Computed values

Al2TeSe4 (I4/m), neutral Te vacancy, Te-rich
functional: r²SCAN+rVV10
formation energy: 1.61 eV